Calculated properties

compound; space group; case; theory; result
C₄H₁₂I₄N₂; P1̄, triclinic; under 6 GPa pressure; DD-r2SCANH; calculated VBM–CBM gap 3.01 eV
C₂₀H₁₂N₄NiS₈; P1̄, triclinic; under 4 GPa pressure; LDA; magnetic moment per atom 0.00 Bohr magnetons per atom
InSb₅Te₉; P3m1, trigonal; -; PET-OMAD-S+D3(BJ) (machine-learned potential); V/N 29.4 Å^3/atom
Nb3TaMo4; P4/mmm; -; MACE-MPA-0 (machine-learned potential); ΔE_f -0.14 eV/atom
In5Ga3As8; Pm; -; revPBE0; calculated direct band gap 1.040 eV
Heusler TiRu₂Si; -; [110] axis strained uniaxially by -0.5%; LAK; V/N 13.6 Å^3/atom
HfTiZr4Si4; P4/m; +2% biaxial strain in the (001) plane; r2SCAN; "average DOS within approximately ±0.2 eV of the Fermi level 0.827 states/eV per atom; elastic strain energy 11.49 meV per atom; ⟨σ_∥⟩ (tension positive) 4.755 GPa"
HfInS2; R-3m; -; r2SCAN; "stiffness matrix element C13 3.56 GPa; stiffness matrix element C33 75.88 GPa; stiffness matrix element C44 3.10 GPa; Voigt-Reuss-Hill Poisson ratio ν_VRH 0.324"
InYAl₂N₄; P3m1, trigonal; biaxially strained by +3% in the (0001) plane, cell otherwise fixed; evGW@r2SCAN; calculated direct band gap 2.426 eV
RuO₄ (ruthenium(VIII) oxide); C2/c, monoclinic; -; r2SCAN+D3(BJ); calculated VBM–CBM gap 2.58 eV
Hf3Mn2Ag; P4/mmm; at 15 GPa; HSEsol; V/N 15.4 Å^3/atom
CoFe₆; R3̄m, rhombohedral; -; MACE-MPA-0 (machine-learned potential); wavenumber of the lowest-lying optical phonon at the Brillouin zone centre (negative if imaginary) 38.56 cm⁻¹